Relaxed structures from a DFT study of interstitial Pd at the Frank partial of interstitial type in Si (Fd-3m)

They can include metastable forms and reference structures, such as a clean host or a free molecule. Learned potentials proposed many of the starting structures, and made any amorphous part.

The defect in the dipole's cell (PdSi624), relaxed in r2SCAN:
625
Lattice="20.0514 -20.3168 -0.0005 20.2121 20.3168 -0.0013 0 0 15.3992" pbc="T T T"
Si 25.354 -12.399 0.018
Si 18.647 -9.758 0.018
Si 14.114 -9.164 0.004
Si 20.895 -9.01 0.038
Si 14.132 -6.772 0.043
Si 25.556 6.796 0.042
Si 18.796 9.021 0.038
Si 25.576 9.186 0.003
Si 21.043 9.772 0.018
Si 14.338 12.395 0.013
Si 25.366 -10.058 0.056
Si 27.649 -9.531 0.099
Si 27.645 -7.152 0.111
Si 20.92 -6.659 0.077
Si 29.924 -6.628 0.086
Si 23.198 -5.972 0.096
Si 16.367 -5.9 0.067
Si 29.934 -4.26 0.106
Si 23.235 -3.593 0.133
Si 16.38 -3.52 0.118
Si 11.798 -2.813 0.12
Si 18.658 -2.738 0.128
Si 21.032 2.752 0.128
Si 27.887 2.852 0.111
Si 23.309 3.536 0.119
Si 16.449 3.603 0.139
Si 23.324 5.916 0.067
Si 16.493 5.978 0.098
Si 9.776 6.557 0.129
Si 18.771 6.67 0.078
Si 12.042 7.13 0.114
Si 12.041 9.508 0.091
Si 14.322 10.051 0.054
Si 25.516 -2.879 0.157
Si 18.708 -0.366 0.192
Si 20.983 0.379 0.192
Si 14.164 2.89 0.166
Si 9.756 4.161 0.176
Si 25.512 -0.454 0.279
Si 14.174 0.47 0.279
Si 11.914 -0.298 0.425
Si 27.764 0.341 0.394
Si 31.42 1.39 1.432
Si 8.301 -1.34 1.473
Si 6.014 -1.137 1.598
Si 33.753 -1.09 1.632
Si 33.699 1.17 1.573
Si 35.853 -1.943 1.735
Si 5.955 1.125 1.655
Si 3.846 1.954 1.739
Si 37.818 1.981 1.731
Si 22.089 18.349 1.733
Si 19.751 -19.147 1.75
Si 17.559 -15.995 1.837
Si 6.384 -4.767 1.841
Si 8.503 -3.635 1.841
Si 31.186 3.672 1.838
Si 33.308 4.79 1.84
Si 22.129 16.008 1.835
Si 19.943 19.158 1.75
Si 24.116 -16.063 1.869
Si 19.754 -15.205 1.855
Si 26.44 -13.256 1.943
Si 13.08 -13.202 1.869
Si 19.75 -12.874 1.898
Si 15.264 -12.228 1.888
Si 21.984 -12.149 1.919
Si 15.272 -9.872 1.926
Si 10.807 -9.573 1.893
Si 17.5 -9.017 1.947
Si 10.854 -7.194 1.888
Si 33.328 -4.735 1.892
Si 35.622 -4.243 1.862
Si 6.361 4.736 1.897
Si 28.836 7.218 1.889
Si 22.191 9.034 1.946
Si 28.884 9.595 1.892
Si 24.419 9.893 1.925
Si 17.704 12.154 1.917
Si 24.428 12.249 1.887
Si 19.938 12.885 1.896
Si 26.612 13.225 1.866
Si 13.257 13.254 1.937
Si 19.934 15.216 1.854
Si 28.737 -10.447 2.027
Si 22.003 -9.815 1.96
Si 24.277 -9.194 1.983
Si 31.013 -7.53 2.01
Si 24.296 -6.834 2.017
Si 17.518 -6.656 1.988
Si 26.572 -6.213 2.04
Si 12.976 -6.032 1.971
Si 19.78 -5.881 2.006
Si 12.965 -3.596 2.035
Si 19.811 -3.517 2.048
Si 15.226 -2.738 2.05
Si 19.879 3.53 2.049
Si 26.721 3.626 2.036
Si 19.912 5.894 2.007
Si 26.712 6.059 1.97
Si 13.108 6.2 2.044
Si 22.173 6.672 1.988
Si 15.386 6.825 2.02
Si 8.692 7.491 2.04
Si 15.409 9.188 1.983
Si 17.683 9.819 1.96
Si 10.959 10.417 2.02
Si 26.57 -3.804 2.08
Si 28.864 -3.413 2.054
Si 22.098 -2.785 2.065
Si 22.123 -0.407 2.124
Si 17.568 0.421 2.124
Si 17.593 2.798 2.067
Si 24.464 2.757 2.051
Si 10.791 3.153 2.135
Si 13.07 3.795 2.081
Si 15.303 -0.343 2.177
Si 24.388 0.36 2.181
Si 28.756 -0.49 2.439
Si 10.877 0.716 2.425
Pd 30.375 -2.047 3.238
Si 8.827 -0.07 3.335
Si 30.866 0.298 3.359
Si 5.037 -1.927 3.545
Si 34.656 1.943 3.542
Si 32.661 -1.548 3.603
Si 2.883 -1.159 3.647
Si 36.811 1.174 3.645
Si 7.155 1.594 3.575
Si 20.762 -18.344 3.68
Si 36.844 -1.139 3.664
Si 2.848 1.154 3.663
Si 18.929 18.355 3.68
Si 20.83 -16.002 3.775
Si 23.046 -15.266 3.797
Si 16.465 -15.227 3.768
Si 23.075 -12.953 3.841
Si 16.429 -12.905 3.81
Si 18.642 -12.099 3.827
Si 11.953 -10.23 3.819
Si 9.706 -6.54 3.804
Si 5.181 -4.216 3.756
Si 9.726 -4.151 3.788
Si 32.259 -3.878 3.811
Si 7.444 3.879 3.819
Si 29.965 4.175 3.798
Si 34.508 4.233 3.758
Si 29.985 6.564 3.806
Si 32.121 7.723 3.798
Si 27.737 10.253 3.818
Si 21.049 12.113 3.825
Si 27.782 12.616 3.796
Si 23.261 12.922 3.808
Si 16.614 12.96 3.838
Si 23.224 15.243 3.766
Si 16.638 15.275 3.794
Si 18.856 16.013 3.773
Si 25.354 -12.4 3.869
Si 25.366 -10.058 3.906
Si 18.647 -9.758 3.868
Si 14.114 -9.164 3.854
Si 20.896 -9.009 3.888
Si 14.132 -6.772 3.893
Si 20.922 -6.657 3.927
Si 23.201 -5.969 3.946
Si 16.367 -5.899 3.917
Si 23.323 5.917 3.918
Si 16.493 5.978 3.948
Si 18.771 6.67 3.928
Si 25.556 6.796 3.894
Si 18.796 9.021 3.888
Si 25.575 9.187 3.853
Si 12.041 9.512 3.949
Si 21.043 9.772 3.868
Si 14.322 10.054 3.906
Si 14.336 12.398 3.867
Si 27.65 -9.532 3.95
Si 27.647 -7.151 3.961
Si 29.937 -6.668 3.975
Si 29.892 -4.319 4.037
Si 23.243 -3.589 3.988
Si 16.38 -3.52 3.967
Si 25.526 -2.867 4.024
Si 11.798 -2.814 3.97
Si 18.658 -2.738 3.977
Si 18.708 -0.366 4.041
Si 20.982 0.379 4.042
Si 21.032 2.752 3.978
Si 14.164 2.89 4.016
Si 27.867 2.884 3.999
Si 23.308 3.537 3.97
Si 16.449 3.603 3.989
Si 9.757 4.161 4.026
Si 9.776 6.557 3.98
Si 12.042 7.133 3.966
Si 25.512 -0.439 4.142
Si 14.174 0.47 4.129
Si 11.914 -0.298 4.275
Si 27.745 0.405 4.308
Si 8.301 -1.34 5.322
Si 6.014 -1.137 5.447
Si 31.438 1.407 5.376
Si 5.955 1.125 5.505
Si 33.714 1.162 5.469
Si 19.75 -19.146 5.6
Si 35.868 -1.945 5.601
Si 33.767 -1.099 5.567
Si 3.846 1.955 5.589
Si 37.816 1.982 5.582
Si 22.089 18.35 5.582
Si 19.943 19.159 5.6
Si 24.117 -16.063 5.719
Si 17.56 -15.993 5.688
Si 19.755 -15.203 5.705
Si 13.084 -13.196 5.721
Si 19.753 -12.872 5.748
Si 15.266 -12.225 5.74
Si 10.807 -9.572 5.743
Si 10.854 -7.194 5.738
Si 6.384 -4.767 5.691
Si 35.62 -4.244 5.718
Si 8.503 -3.635 5.69
Si 31.194 3.693 5.709
Si 6.361 4.737 5.747
Si 33.316 4.799 5.697
Si 28.835 7.22 5.741
Si 28.884 9.597 5.742
Si 24.428 12.249 5.737
Si 19.937 12.885 5.746
Si 26.612 13.225 5.716
Si 19.934 15.216 5.702
Si 22.128 16.009 5.684
Si 26.44 -13.255 5.793
Si 21.987 -12.145 5.769
Si 15.273 -9.87 5.776
Si 22.008 -9.81 5.81
Si 24.283 -9.184 5.833
Si 17.501 -9.016 5.797
Si 17.518 -6.655 5.838
Si 12.976 -6.032 5.821
Si 33.322 -4.727 5.75
Si 26.705 6.073 5.833
Si 22.173 6.672 5.839
Si 22.191 9.034 5.796
Si 15.409 9.188 5.833
Si 17.683 9.819 5.809
Si 24.419 9.893 5.776
Si 17.704 12.155 5.766
Si 13.256 13.26 5.792
Si 28.739 -10.446 5.879
Si 31.015 -7.533 5.901
Si 24.306 -6.82 5.866
Si 26.587 -6.204 5.891
Si 19.78 -5.881 5.856
Si 26.61 -3.794 5.932
Si 12.966 -3.596 5.885
Si 19.81 -3.517 5.898
Si 22.096 -2.785 5.917
Si 15.226 -2.738 5.899
Si 17.593 2.797 5.917
Si 24.456 2.758 5.906
Si 19.879 3.53 5.899
Si 26.704 3.648 5.906
Si 13.07 3.795 5.931
Si 19.912 5.894 5.857
Si 13.108 6.201 5.895
Si 15.386 6.825 5.87
Si 8.693 7.492 5.89
Si 10.961 10.415 5.886
Si 28.887 -3.169 5.961
Si 22.114 -0.407 5.979
Si 15.303 -0.343 6.026
Si 17.568 0.421 5.974
Si 24.374 0.36 6.035
Si 10.791 3.153 5.985
Si 28.81 -0.699 6.253
Si 10.878 0.716 6.274
Si 8.828 -0.07 7.184
Si 30.856 0.087 7.183
Si 5.036 -1.926 7.394
Si 32.523 -1.582 7.449
Si 7.156 1.594 7.423
Si 34.681 1.955 7.411
Si 20.762 -18.342 7.53
Si 2.882 -1.158 7.498
Si 36.861 -1.14 7.524
Si 2.847 1.154 7.513
Si 36.827 1.173 7.505
Si 18.942 18.354 7.536
Si 20.832 -16 7.625
Si 23.048 -15.263 7.646
Si 16.472 -15.222 7.621
Si 5.18 -4.215 7.606
Si 9.726 -4.15 7.638
Si 29.958 4.183 7.65
Si 34.516 4.242 7.614
Si 32.12 7.724 7.649
Si 27.782 12.617 7.646
Si 23.224 15.244 7.615
Si 16.642 15.273 7.644
Si 18.859 16.012 7.624
Si 16.433 -12.902 7.661
Si 23.078 -12.949 7.691
Si 25.357 -12.393 7.718
Si 18.645 -12.096 7.677
Si 11.953 -10.23 7.669
Si 18.649 -9.756 7.718
Si 14.114 -9.164 7.705
Si 20.897 -9.009 7.738
Si 14.132 -6.772 7.743
Si 9.705 -6.54 7.653
Si 32.241 -3.87 7.669
Si 7.445 3.879 7.669
Si 29.981 6.57 7.659
Si 18.796 9.021 7.737
Si 25.573 9.192 7.708
Si 21.043 9.773 7.717
Si 27.737 10.253 7.669
Si 21.049 12.113 7.675
Si 14.339 12.399 7.717
Si 23.261 12.923 7.657
Si 16.616 12.959 7.69
Si 25.372 -10.05 7.756
Si 27.657 -9.522 7.799
Si 27.653 -7.139 7.813
Si 20.922 -6.658 7.777
Si 29.917 -6.559 7.817
Si 23.2 -5.97 7.796
Si 16.367 -5.9 7.767
Si 23.238 -3.593 7.838
Si 16.38 -3.52 7.817
Si 11.798 -2.814 7.82
Si 18.657 -2.739 7.828
Si 21.029 2.752 7.831
Si 27.889 2.836 7.82
Si 23.304 3.537 7.823
Si 16.449 3.602 7.839
Si 23.321 5.917 7.77
Si 16.493 5.978 7.798
Si 9.776 6.557 7.83
Si 18.771 6.67 7.778
Si 25.552 6.804 7.752
Si 12.043 7.13 7.82
Si 12.042 9.507 7.805
Si 14.322 10.054 7.756
Si 29.929 -4.156 7.86
Si 25.522 -2.882 7.866
Si 18.704 -0.366 7.894
Si 20.977 0.379 7.896
Si 14.164 2.889 7.865
Si 9.757 4.161 7.875
Si 25.515 -0.459 7.979
Si 14.174 0.469 7.978
Si 11.914 -0.298 8.124
Si 27.778 0.307 8.117
Si 8.302 -1.34 9.172
Si 31.389 1.355 9.172
Si 6.015 -1.136 9.296
Si 33.678 1.153 9.296
Si 35.845 -1.944 9.44
Si 33.736 -1.109 9.369
Si 5.957 1.125 9.353
Si 3.848 1.956 9.437
Si 37.826 1.983 9.44
Si 22.094 18.349 9.435
Si 19.758 -19.146 9.454
Si 17.565 -15.993 9.539
Si 6.384 -4.766 9.54
Si 8.503 -3.635 9.54
Si 31.187 3.653 9.543
Si 33.306 4.786 9.545
Si 22.13 16.008 9.535
Si 19.949 19.159 9.456
Si 24.118 -16.061 9.568
Si 19.758 -15.202 9.555
Si 26.442 -13.253 9.642
Si 13.079 -13.205 9.57
Si 19.755 -12.871 9.598
Si 15.263 -12.23 9.589
Si 21.989 -12.143 9.619
Si 15.271 -9.873 9.626
Si 10.806 -9.572 9.593
Si 17.5 -9.018 9.646
Si 10.853 -7.194 9.588
Si 33.328 -4.73 9.595
Si 35.623 -4.245 9.566
Si 6.362 4.739 9.597
Si 28.833 7.22 9.593
Si 22.19 9.035 9.646
Si 28.882 9.598 9.594
Si 24.416 9.898 9.627
Si 17.706 12.154 9.617
Si 24.427 12.253 9.587
Si 19.939 12.884 9.596
Si 26.611 13.226 9.566
Si 13.251 13.259 9.639
Si 19.935 15.215 9.553
Si 28.74 -10.442 9.727
Si 22.01 -9.808 9.66
Si 24.285 -9.182 9.683
Si 31 -7.495 9.727
Si 24.307 -6.818 9.717
Si 17.517 -6.657 9.687
Si 26.587 -6.199 9.741
Si 12.975 -6.032 9.671
Si 19.779 -5.882 9.705
Si 12.965 -3.596 9.735
Si 19.809 -3.518 9.748
Si 15.225 -2.738 9.749
Si 26.725 3.613 9.738
Si 19.911 5.894 9.707
Si 26.713 6.053 9.673
Si 13.11 6.195 9.744
Si 22.171 6.673 9.689
Si 15.387 6.824 9.719
Si 8.694 7.495 9.739
Si 15.41 9.188 9.682
Si 17.684 9.818 9.659
Si 10.955 10.44 9.723
Si 26.621 -3.79 9.778
Si 28.9 -3.146 9.822
Si 22.096 -2.787 9.766
Si 22.122 -0.41 9.824
Si 17.565 0.421 9.825
Si 17.591 2.797 9.767
Si 24.464 2.751 9.751
Si 10.791 3.153 9.835
Si 19.877 3.531 9.75
Si 13.07 3.791 9.781
Si 15.301 -0.344 9.877
Si 24.388 0.354 9.878
Si 28.814 -0.704 10.122
Si 10.877 0.715 10.124
Si 8.827 -0.071 11.035
Si 30.864 0.085 11.035
Si 5.041 -1.927 11.245
Si 34.653 1.939 11.245
Si 32.535 -1.582 11.287
Si 2.888 -1.158 11.348
Si 36.809 1.171 11.346
Si 7.155 1.594 11.274
Si 20.772 -18.341 11.379
Si 36.842 -1.143 11.365
Si 2.855 1.154 11.363
Si 18.929 18.354 11.38
Si 20.834 -15.999 11.475
Si 23.05 -15.262 11.496
Si 16.466 -15.228 11.468
Si 16.429 -12.906 11.51
Si 23.079 -12.949 11.54
Si 18.642 -12.099 11.526
Si 11.952 -10.23 11.518
Si 9.705 -6.539 11.503
Si 5.182 -4.216 11.456
Si 9.726 -4.15 11.488
Si 32.246 -3.871 11.517
Si 7.444 3.879 11.518
Si 29.965 4.168 11.492
Si 34.51 4.229 11.458
Si 29.985 6.56 11.504
Si 32.119 7.723 11.497
Si 27.735 10.256 11.517
Si 21.05 12.113 11.525
Si 27.781 12.618 11.496
Si 23.261 12.924 11.509
Si 16.615 12.958 11.537
Si 23.225 15.244 11.466
Si 16.642 15.272 11.494
Si 18.858 16.012 11.473
Si 25.358 -12.393 11.568
Si 25.372 -10.05 11.605
Si 18.647 -9.758 11.568
Si 27.656 -9.522 11.648
Si 14.114 -9.164 11.554
Si 20.896 -9.01 11.587
Si 14.132 -6.773 11.592
Si 20.92 -6.659 11.627
Si 23.199 -5.971 11.646
Si 16.366 -5.9 11.616
Si 23.323 5.916 11.617
Si 16.493 5.978 11.648
Si 18.77 6.67 11.628
Si 25.555 6.796 11.591
Si 18.796 9.02 11.588
Si 25.574 9.187 11.552
Si 12.041 9.509 11.638
Si 21.043 9.773 11.568
Si 14.322 10.053 11.604
Si 14.337 12.397 11.564
Si 27.653 -7.139 11.662
Si 29.918 -6.562 11.666
Si 29.934 -4.162 11.707
Si 23.24 -3.594 11.686
Si 16.378 -3.52 11.667
Si 25.525 -2.885 11.714
Si 11.797 -2.814 11.67
Si 18.655 -2.739 11.676
Si 18.707 -0.367 11.741
Si 20.981 0.378 11.741
Si 21.031 2.751 11.677
Si 27.892 2.83 11.674
Si 14.164 2.888 11.716
Si 23.308 3.535 11.668
Si 16.448 3.602 11.689
Si 9.756 4.161 11.725
Si 9.776 6.557 11.679
Si 12.042 7.131 11.661
Si 25.517 -0.462 11.831
Si 14.173 0.469 11.829
Si 11.913 -0.298 11.975
Si 27.778 0.304 11.977
Si 8.303 -1.34 13.023
Si 31.392 1.356 13.024
Si 6.016 -1.137 13.148
Si 33.68 1.147 13.149
Si 33.731 -1.116 13.221
Si 5.957 1.125 13.205
Si 19.757 -19.147 13.295
Si 35.842 -1.946 13.29
Si 3.848 1.955 13.289
Si 37.825 1.981 13.276
Si 22.092 18.35 13.281
Si 19.946 19.159 13.297
Si 24.118 -16.062 13.419
Si 17.562 -15.994 13.386
Si 19.756 -15.203 13.404
Si 13.078 -13.204 13.418
Si 19.753 -12.872 13.447
Si 15.262 -12.23 13.438
Si 10.806 -9.572 13.442
Si 10.854 -7.194 13.438
Si 6.384 -4.766 13.391
Si 33.328 -4.735 13.445
Si 35.624 -4.248 13.416
Si 8.503 -3.635 13.39
Si 31.188 3.654 13.394
Si 6.361 4.737 13.446
Si 33.306 4.787 13.39
Si 28.834 7.22 13.435
Si 28.883 9.597 13.439
Si 24.428 12.249 13.436
Si 19.938 12.884 13.445
Si 26.611 13.226 13.417
Si 19.936 15.215 13.402
Si 22.13 16.009 13.384
Si 26.44 -13.255 13.492
Si 21.987 -12.145 13.468
Si 15.271 -9.873 13.475
Si 22.008 -9.81 13.509
Si 24.283 -9.185 13.532
Si 17.499 -9.018 13.496
Si 17.516 -6.657 13.537
Si 12.976 -6.032 13.521
Si 26.711 6.059 13.517
Si 22.173 6.672 13.538
Si 22.191 9.034 13.496
Si 15.409 9.187 13.531
Si 17.683 9.819 13.509
Si 24.418 9.893 13.475
Si 17.705 12.154 13.466
Si 13.253 13.254 13.487
Si 28.738 -10.446 13.576
Si 31.009 -7.531 13.556
Si 24.304 -6.821 13.567
Si 26.584 -6.205 13.59
Si 19.778 -5.882 13.555
Si 26.617 -3.797 13.627
Si 12.965 -3.596 13.585
Si 19.807 -3.518 13.596
Si 22.093 -2.787 13.612
Si 15.226 -2.738 13.599
Si 17.593 2.797 13.617
Si 24.462 2.754 13.599
Si 19.88 3.53 13.599
Si 26.719 3.625 13.581
Si 13.069 3.794 13.63
Si 19.912 5.894 13.556
Si 13.108 6.2 13.592
Si 15.386 6.824 13.569
Si 8.692 7.492 13.589
Si 10.959 10.416 13.563
Si 28.898 -3.166 13.667
Si 22.12 -0.409 13.673
Si 15.303 -0.343 13.726
Si 17.568 0.421 13.674
Si 24.384 0.356 13.725
Si 10.79 3.153 13.684
Si 28.817 -0.718 13.977
Si 10.878 0.716 13.974
Si 8.828 -0.071 14.886
Si 30.862 0.079 14.879
Si 5.037 -1.926 15.094
Si 32.518 -1.595 15.134
Si 7.156 1.594 15.125
Si 34.68 1.955 15.076
Si 20.762 -18.344 15.228
Si 2.882 -1.159 15.197
Si 36.852 -1.143 15.208
Si 2.847 1.154 15.213
Si 36.825 1.171 15.189
Si 18.936 18.353 15.227
Si 20.83 -16.002 15.324
Si 23.046 -15.266 15.346
Si 16.469 -15.224 15.316
Si 5.18 -4.215 15.306
Si 9.726 -4.151 15.338
Si 29.96 4.183 15.336
Si 34.513 4.239 15.303
Si 29.982 6.569 15.35
Si 32.12 7.724 15.346
Si 27.783 12.616 15.346
Si 23.224 15.243 15.315
Si 16.644 15.273 15.343
Si 18.86 16.012 15.322
Si 23.075 -12.953 15.39
Si 16.431 -12.903 15.359
Si 18.643 -12.098 15.376
Si 11.953 -10.23 15.367
Si 9.706 -6.54 15.353
Si 32.237 -3.886 15.366
Si 7.444 3.879 15.368
Si 27.737 10.252 15.367
Si 21.049 12.113 15.375
Si 23.261 12.922 15.357
Si 16.615 12.958 15.387
